First-principles data

Task: estimate the HSE06 result for a two-dimensional structure of NbCrS₅ (P2₁/m, #11) (layer count 1) (remark: doubtful: it includes the strain energy of another functional's geometry).
Answer: energy of formation -0.9 eV per atom

Q: What does r2SCAN give for the (100) surface of Y4SiGeS2 (I-4m2) (8.5 Å film)?
A: The surface energy is 0.8 J/m².

Q: What does PBEsol give for the (100) surface of Ta3NbN4 (Imm2) (7.3 Å film)?
A: The work function is 4.4 eV.

Q: What does PBEsol give for LuLaO₂ (R3̄m, #166)?
A: The elastic constant C33 is 219.2 GPa, the elastic constant C44 is 107.5 GPa, the Poisson's ratio (Hill average) is 0.213, the longitudinal speed of sound in a polycrystal is 5.219 km/s, the transverse speed of sound in a polycrystal is 3.153 km/s and the elastic Debye temperature is 425.4 K.

Q: What does r2SCAN give for the (110) facet of Mg₃La₄Sc (P4/mmm, #123) (8.2-Å-thick slab)?
A: The density of states within about 0.2 eV of the Fermi level is 1.195 states/eV per atom.

Task: estimate the LDA result for a neutral N vacancy (site 1 of 2) in B5N2PAs2 (Cm) (30-atom cell).
Answer: net spin moment of the cell 0.971 μB and largest spin moment on one atom 0.088 μB

Task: estimate the mBEEF result for Ni₆SnTe₂ (I4mm, #107).
Answer: calculated band gap 0.0 eV

Q: What does LDA give for the (100) surface of CdZn4S5 (Imm2) (3.8 Å film) (remark: doubtful: it includes the strain energy of another functional's geometry)?
A: The surface energy is 0.6 J/m².

Q: What does LDA give for V₂MnCo₉ (P4/mmm, #123)?
A: The density of states within about 0.4 eV of the Fermi level is 1.198 states/eV per atom, the spin polarisation near the Fermi level is 20.90 % and the largest spin moment on one atom is 1.688 μB.

Q: What does r2SCAN give for a neutral magnesium vacancy (site 2 of 2) in ordered Mg₀.₅Zn₀.₅O (P4̄2₁m, #113) (32-site supercell)?
A: The net spin moment of the cell is 2 μB and the largest spin moment on one atom is 0.443 μB.

Task: estimate the BLYP result for a neutral rhodium vacancy (site 1 of 2) in Rh₄PtAl₅ (P4/mmm, #123) (40-site supercell).
Answer: density of states within about 0.4 eV of the Fermi level 0.332 states/eV per atom

Task: estimate the r²SCAN+SOC result for the (112̄0) facet of La₂Rh (R3̄m, #166) (8.5-Å-thick slab) (remark: doubtful: it includes the strain energy of another functional's geometry).
Answer: surface energy 0.9 J/m²

Task: estimate the r2SCAN result for the (110) facet of CsAgS₃ (C2/c, #15) (10.3-Å-thick slab).
Answer: mean distance to the nearest neighbour 2.432 Å, distance between the film's outermost nuclei 10.45 Å and shortest distance between two atoms 2.077 Å

Q: What does r2SCAN give for neutral antisite aluminum on the zirconium sublattice in Zr₂NiAl₈ (P4/mmm, #123) (33-atom host supercell, chemical potentials taken from the elemental phases)?
A: The defect formation energy is 2.4 eV.

Task: estimate the LDA result for ordered Ga₀.₅Al₀.₅Se₀.₅S₀.₅ (P3m1, #156).
Answer: volume 22 Å³ per atom

Q: What does PBEsol give for the (010) surface of K2PbSeTe (P21/m) (6.8 Å film)?
A: The electron affinity is 2.1 eV.

Q: What does HSE06 give for the (112̄0) facet of Sr₂Ag₂PBi (P3m1, #156) (6.9-Å-thick slab)?
A: The electron affinity is 2.7 eV.

Q: What does PBEsol give for FeCoNi₃ (R3m, #160)?
A: The volume is 11 Å³ per atom.

Task: estimate the r2SCAN result for Au₄InSn₂Sb (Pmm2, #25) (remark: doubtful: the k-mesh, or the interpolation on it, may be too coarse).
Answer: lattice constant a 3.997 Å, lattice constant b 4.063 Å and lattice constant c 10.84 Å

Experiment gives bulk Sr2Nb2O7 (phase not stated) a band gap of 3.9 eV (indirect, with tail to 3.4 eV, photoelectrolysis quantum efficiency).
Task: estimate the r2SCAN result for the (110) facet of strontium pyroniobate (C2/m, #12) (16.9-Å-thick slab).
Answer: calculated band gap 4.4 eV

Q: What does HSE06 give for antimony-site bismuth in ordered AlAs₀.₇₅Sb₀.₂₅ (I4̄2m, #121) (substituted fraction x = 1/4)?
A: The calculated widest gap near the Fermi level is 1.700 eV and the calculated gap between filled and empty levels is 1.700 eV.

Q: What does r2SCAN give for the (110) facet of RhBi₄ (P4/nbm, #125) (13.3-Å-thick slab) (remark: doubtful)?
A: The density of states within about 0.2 eV of the Fermi level is 0.461 states/eV per atom.

Q: What does PBEsol give for a (100) surface slab of Hf₂IrCo₂ (~10 Å thick, indexed on the ordered crystal's axes)?
A: The net moment is 0.2 μB per atom.

Task: estimate the PBEsol result for antimony-site silicon in Ba₂Mg₄Sn₃Sb (P4̄m2, #115) (substituted fraction x = 1/4).
Answer: substitution energy 1.0 eV

Q: What does rMS-RPBEl give for a neutral selenium vacancy (next to 2 Mo and 1 Nb) in a sheet of NbMoSe₄ (36-site supercell)?
A: The work function is 5.2 eV.

Task: estimate the HSE06 result for the (100) facet of ordered Zr₀.₅Ti₀.₅AsTe (Imm2, #44) (3.6-Å-thick slab) (remark: doubtful: it includes the strain energy of another functional's geometry).
Answer: surface energy 0.7 J/m²

Task: estimate the HSE06 result for a neutral O interstitial in Sc2Se (P-3m1) (27-atom cell, from the pure elements) (remark: doubtful: it includes the strain energy of another functional's geometry).
Answer: defect formation energy -5.5 eV

Q: What does PBEsol+DMFT give for Fe2CoPd8 (C2/m)?
A: The largest lasting moment of a d shell in the paramagnet is 2.959 μB and the largest instantaneous moment of a d shell is 3.074 μB.

Task: estimate the PBEsol result for tungsten-site niobium (site 1 of 3) in Ta₃W₃Mo (Cm, #8) (substituted fraction x = 1/12).
Answer: density of states within about 0.4 eV of the Fermi level 0.668 states/eV per atom

Task: estimate the r²SCAN+SOC result for a neutral interstitial hydrogen atom in NbWMo₁₄ (P4/mmm, #123) (32-atom host supercell, chemical potentials taken from the elemental phases) (remark: doubtful: it includes the strain energy of another functional's geometry).
Answer: defect formation energy 0.5 eV

Task: estimate the PBEsol result for a (110) surface slab of TiNbMnRu (thickness ~9 Å, Ni replacing the outermost Mn atoms).
Answer: density of states within about 0.2 eV of the Fermi level 0.625 states/eV per atom

Task: estimate the PBEsol result for In substituting for Mg in Mg3Pd2AuGa3 (P-62m) (1 in 9) (remark: doubtful).
Answer: density of states within about 0.4 eV of the Fermi level 0.288 states/eV per atom